Simulation summary

| compound | symmetry | case | method | remark | average residual resistivity per at.% over crystal directions, dilute limit [μΩ cm per at.%] |
|---|---|---|---|---|---|
| CuAl2 | I4/mcm | interstitial F next to a vacancy of Cu | LAK + defect scattering theory | not checked against measurements; only metastable, as the same atoms are lower as a pair | 8.27 |
| Al6Re | Cmcm, No. 63 | N_i-V_Al, vacancy on the 8f Al site, in a hole beside the vacant site | RPBE + defect scattering theory | not checked against measurements; only the initial slope, as a whole at.% may add far less; only metastable, as the same atoms are lower as a pair | 93.6 |